First-principles data

crystal  space group  case  lab value  method  remark  result
lanthanum copper oxide La₃CuO₆  #10  -  -  EV93  -  computed electronic band gap 0.99 eV
silver zinc manganese sulfide AgZn₂MnS₄  #121  Ga_Zn, substituted fraction x = 1/8  -  PBEsol  -  substitutional energy -0.31 eV
Ti3WAl2C2  P3m1  (11-20) surface, 7.5 Å film  -  r²SCAN+SOC  -  E_vac − E_F 3.44 eV
(112̄0) rhombohedral V₂O₃ surface  -  d_slab = 7.2 Å  -  r²SCAN+D3(BJ)  doubtful: it includes the strain energy of another functional's geometry  surface energy per unit area 1.86 J/m²
In3PSb2  Cm  -  -  PBEsol  -  bulk elastic modulus 48 GPa
ScRh₂Ni intermetallic  #123  Ag_Rh, substituted fraction x = 1/16  -  HSE12  -  electronic DOS in a window of about ±0.4 eV centered on the Fermi energy 0.609 states/eV per atom
CaBiO₂I  #107  In_Ca, substituted fraction x = 1/5  -  PBEsol  -  substitutional energy 4.36 eV
lanthanum aluminum silicide La₃Al₃Si  #44  (010)-oriented surface, d_slab = 8.8 Å  -  r2SCAN  -  avg. NN distance r_NN 2.789 angstrom; extent of the slab's atomic coordinates along the surface normal 6.801 angstrom; smallest interatomic separation 2.488 angstrom
Sc3Sb2S  P-3m1  (11-20) surface, 7.8 Å film  -  optB88-vdW  -  electronic DOS in a window of about ±0.2 eV centered on the Fermi energy 0.480 states/eV per atom
Pt3Sn4  C2/m  (001) surface, 10.8 Å film  -  r²SCAN+SOC  -  electronic DOS in a window of about ±0.2 eV centered on the Fermi energy 0.474 states/eV per atom
LaRh₃In₄ intermetallic  #229  -  -  SevenNet-l3i5 (machine-learned potential)  -  mean atomic volume 20.2 A^3/atom
magnesium iridium silicide Mg₂IrSi₂  #127  (100)-oriented surface, d_slab = 9.3 Å  -  HSE12s+SOC  -  electronic DOS in a window of about ±0.2 eV centered on the Fermi energy 0.344 states/eV per atom
La2RhAs2  P63/mmc  Co substituting for Rh, 1 in 6  -  r2SCAN  -  electronic DOS in a window of about ±0.4 eV centered on the Fermi energy 0.452 states/eV per atom; degree of spin polarisation around E_F -14.42 %; net magnetic moment of the simulation cell (spin only) 2.501 μ_B; maximum local spin moment 1.823 μ_B
La9Ga4  I4/m  (110) surface, 8.6 Å film  -  PBEsol  -  E_vac − E_F 3.08 eV
Sb16TeSe5  P2/m  -  -  r²SCAN+rVV10  -  mean atomic volume 29.7 A^3/atom
TaWN  P3m1  (11-20) surface, 7.6 Å film  -  vdW-DF  -  electronic DOS in a window of about ±0.2 eV centered on the Fermi energy 0.646 states/eV per atom
2Ha-TaSe₂  -  Nb_Ta, substituted fraction x = 1/8  -  LDA  doubtful: the cells may differ in a second way, such as a distortion that only some of them made, so their differences needn't come from the stated change  electronic DOS in a window of about ±0.4 eV centered on the Fermi energy 0.645 states/eV per atom
CaTiIr2Ge  I-4m2  (100) surface, 6.0 Å film  -  PBEsol  -  electronic DOS in a window of about ±0.2 eV centered on the Fermi energy 0.560 states/eV per atom
Ti₃Ni₄Ge₂SnSi  #44  -  -  SevenNet-l3i5 (machine-learned potential)  -  bulk elastic modulus 157 GPa
Zr3NbN3  Cmcm  (110) surface, 12.6 Å film  -  BEEF-vdW  -  electronic DOS in a window of about ±0.2 eV centered on the Fermi energy 0.706 states/eV per atom
Cs3Bi2Cl9  P321  (10-11) surface, 10.8 Å film  -  MS0  -  valence band maximum below the vacuum level 6.44 eV
VRh8  I4/mmm  (100) surface, 8.0 Å film  -  r2SCAN  -  electronic DOS in a window of about ±0.2 eV centered on the Fermi energy 1.134 states/eV per atom
Mg₂PbSiP₄  #82  -  -  HSE06  -  bulk elastic modulus 67 GPa
lanthanum tin oxide La₂SnO₅  #55  (100)-oriented surface, d_slab = 9.8 Å  -  HSE06  -  computed electronic band gap 3.68 eV
InAl4BAs6  P3m1  -  -  HSE06  -  computed ε(lowest unoccupied) − ε(highest occupied) 0.308 eV
Ca₂PF  #59  -  -  PBEsol+D3(BJ)  doubtful: it includes the strain energy of another functional's geometry  ΔH_f -2.22 eV/atom
Ir2MnTe6  C2/m  (010) surface, 7.9 Å film  -  PET-OMat-S (machine-learned potential)  -  surface energy per unit area 0.79 J/m²
ytterbium nickel antimonide YbNiSb  #216  neutral V_Yb, 24-site supercell  -  r2SCAN  doubtful: the cells may be in different spin or electronic states, so their differences needn't come from the stated change  electronic DOS in a window of about ±0.4 eV centered on the Fermi energy 0.819 states/eV per atom
ordered In₀.₅Al₀.₅N  #8  neutral Inᵢ, 32-site supercell  In0.5Al0.5N (alloy, wurtzite, P63mc): optical gap 2.56 eV (film, sputtered on sapphire, degenerate n-type 10^20-10^21 cm-3, Burstein-Moss shifted)  r2SCAN  -  computed largest spacing between adjacent energy levels near the Fermi level 1.007 eV; computed ε(lowest unoccupied) − ε(highest occupied) 0.000 eV
silver tantalum sulfide AgTaS₃  #63  Pt_Ag, substituted fraction x = 1/6  -  PBEsol  -  electronic DOS in a window of about ±0.4 eV centered on the Fermi energy 0.208 states/eV per atom
Eu₃Bi₂S₄F₄  #139  two-dimensional structure, 2-layer slab  -  HSE06+D3(BJ)  -  E_vac − E_F 3.33 eV
In₄GaAlN₃As₃  #8  -  -  BEEF-vdW  -  mean atomic volume 20.6 A^3/atom